{"formula": "1T-NbTe2", "case": "Ti at the Nb position, 1 of 9 replaced", "xc": "rVV10", "density of states within about 0.4 eV of the Fermi energy [states/eV per atom]": 0.649}
{"formula": "Ag5Se", "sg": "P-62m, No. 189", "case": "neutral vacant Ag site (next to 10 Ag and 2 Se), 36-atom supercell, Ag-rich conditions", "xc": "DFT (r2SCAN)", "remark": "doubtful", "formation enthalpy [eV]": 0.42}
{"formula": "Sn3Si5C6Ge2", "sg": "P1", "case": "Pb substituting for Si (site 5 of 5), 1 in 10", "xc": "DFT-PBEsol", "remark": "doubtful: the cells may differ in a second way, such as a distortion that only some of them made, so their differences needn't come from the stated change", "density of states within about 0.4 eV of the Fermi energy [states/eV per atom]": 0.116}
{"formula": "MgY2Se3", "case": "(001) film, about 9 Å thick (on the ordered crystal's own axes)", "xc": "DFT (r2SCAN)", "vacuum work function [eV]": 2.13}
{"formula": "La2Hf2O5Se2", "sg": "I4/mmm, No. 139", "xc": "r²SCAN+rVV10", "ΔHf [eV/atom]": -3.40}
{"formula": "PbSe", "sg": "P63/mmc, No. 194", "xc": "hybrid DFT (HSE06)", "remark": "doubtful: it includes the strain energy of another functional's geometry", "ΔHf [eV/atom]": -0.55, "lab value": "PbSe (Fm-3m): formation enthalpy = -102.9 kJ/mol (298 K)"}
{"formula": "Ru3CoRh2Al6", "sg": "Cmmm, No. 65", "case": "neutral vacant Ru site (site 1 of 2), calculated in a cell of 36 atoms", "xc": "HISS", "density of states within about 0.4 eV of the Fermi energy [states/eV per atom]": 0.209}
{"formula": "Mg13Co", "sg": "C2/m", "xc": "r²SCAN+rVV10", "density of states within about 0.4 eV of the Fermi energy [states/eV per atom]": 0.381}
{"formula": "SnGe5Si8", "sg": "Cm, No. 8", "case": "neutral vacant Ge site (next to 3 Si and 1 Sn), calculated in a cell of 42 atoms", "xc": "hybrid DFT (HSE06)", "theoretical ε(lowest unoccupied) − ε(highest occupied) [eV]": 0.000}
{"formula": "CV2", "sg": "P-3m1, No. 164", "case": "Au at the vanadium position, 1 of 18 replaced", "xc": "vdW-DF3-opt1", "density of states within about 0.4 eV of the Fermi energy [states/eV per atom]": 0.581}
{"formula": "PdF4", "sg": "I41md, No. 109", "xc": "SCAN+rVV10", "ΔHf [eV/atom]": -1.43}
{"formula": "Hf4Rh3Zn", "sg": "I4/mmm, No. 139", "case": "Ir at the Rh position (14-fold site), 1 of 12 replaced", "xc": "DFT (r2SCAN)", "a-axis length [Å]": 4.632, "length of lattice vector c [Å]": 13.13, "mean distance between the dopant and its 14 nearest neighbours [Å]": 3.033, "atomic volume change ΔΩ/Ω0 [%]": 0.135}
{"formula": "Sc4InGeC2", "sg": "P-6m2, No. 187", "case": "neutral antisite Ge on the C sublattice, calculated in a cell of 32 atoms", "xc": "hybrid DFT (HSE06)", "density of states within about 0.4 eV of the Fermi energy [states/eV per atom]": 0.300}
{"formula": "γ-Nb4N3", "sg": "I4/mmm", "case": "Ag substituting for Nb (5-fold site), 1 in 20", "xc": "r²SCAN+SOC", "density of states within about 0.4 eV of the Fermi energy [states/eV per atom]": 0.390}
{"formula": "(001)-oriented RhPt8Al2 surface", "sg": "C2/m, No. 12", "case": "slab thickness = 11.8 Å", "xc": "DFT-PBEsol", "surface energy [J m-2]": 2.05}
{"formula": "(001)-oriented filled beta-Mn-type Mo3Pd2N surface", "case": "slab thickness = 8.5 Å", "xc": "r²SCAN+SOC", "vacuum work function [eV]": 4.33}
{"formula": "LaPd2GaGe", "sg": "P4/nmm, No. 129", "xc": "DFT-PBEsol", "bulk modulus B0 [GPa]": 118}
{"formula": "Y3PSbAs", "sg": "C2/m, No. 12", "xc": "DFT-PBEsol", "theoretical energy gap [eV]": 0.00}
{"formula": "(100)-oriented BPSe4 surface", "sg": "I-4, No. 82", "case": "slab thickness = 11.2 Å", "xc": "r²SCAN+rVV10", "theoretical energy gap [eV]": 1.46}
{"formula": "(110)-oriented RhCoNiAl3 surface", "sg": "P4mm, No. 99", "case": "slab thickness = 8.2 Å", "xc": "MACE-MPA-0 (machine-learned potential)", "surface energy [J m-2]": 1.77}
{"formula": "Lu2FeS4", "sg": "Fd-3m, No. 227", "case": "Al at the Fe position, 1 of 4 replaced", "xc": "DFT (r2SCAN)", "remark": "doubtful: the run may have ended in a false, metastable or unconverged electronic or spin state", "density of states within about 0.4 eV of the Fermi energy [states/eV per atom]": 0.233, "spin polarization near the Fermi level [%]": -87.11, "net spin magnetisation per cell [Bohr magnetons]": 11.15, "maximum site-projected spin moment [Bohr magnetons]": 3.345}
{"formula": "PdTeO3", "sg": "P21/m, No. 11", "case": "isolated sheet, thickness of 2 layers", "xc": "DFT (r2SCAN)", "EA [eV]": 3.51}
{"formula": "BaCuO2", "sg": "P3121", "case": "neutral O interstitial, 36-atom cell", "xc": "r²SCAN+D3(BJ)-ATM", "density of states within about 0.4 eV of the Fermi energy [states/eV per atom]": 0.409}
{"formula": "(100)-oriented CsAlCl4 surface", "sg": "Pnma, No. 62", "case": "slab thickness = 5.8 Å", "xc": "HISS", "theoretical energy gap [eV]": 7.54}
{"formula": "NbAuAl", "sg": "I4mm, No. 107", "xc": "PET-MAD-S 1.6 (machine-learned potential)", "bulk modulus B0 [GPa]": 146}
{"formula": "(100)-oriented EuNiGe3 surface", "sg": "I4mm, No. 107", "case": "slab thickness = 8.6 Å", "xc": "DFT-PBEsol", "surface energy [J m-2]": 0.98}
{"formula": "(100)-oriented Hf8Si surface", "sg": "I4/mmm, No. 139", "case": "slab thickness = 13.9 Å", "xc": "hybrid DFT (HSE06)", "remark": "doubtful: it includes the strain energy of another functional's geometry", "surface energy [J m-2]": 1.99}
{"formula": "BaPdGa6", "sg": "P4/mmm, No. 123", "case": "Cu at the Pd position, 1 of 4 replaced", "xc": "DFT (r2SCAN)", "density of states within about 0.4 eV of the Fermi energy [states/eV per atom]": 0.285}
{"formula": "HfZr2O", "sg": "Pnna, No. 52", "case": "neutral Zr self-interstitial, calculated in a cell of 32 atoms", "xc": "TASK", "density of states within about 0.4 eV of the Fermi energy [states/eV per atom]": 0.482}
{"formula": "MgFeIr2", "sg": "Fm-3m, No. 225", "xc": "r²SCAN+rVV10", "density of states within about 0.4 eV of the Fermi energy [states/eV per atom]": 0.490, "spin polarization near the Fermi level [%]": 38.77, "maximum site-projected spin moment [Bohr magnetons]": 3.378}
{"formula": "YCoSn", "sg": "Pnma, No. 62", "xc": "r²SCAN+rVV10", "theoretical energy gap [eV]": 0.00}
{"formula": "K2SiAs2", "sg": "Ibam, No. 72", "xc": "DFT-PBEsol", "volume per atom [Å3/atom]": 29.0}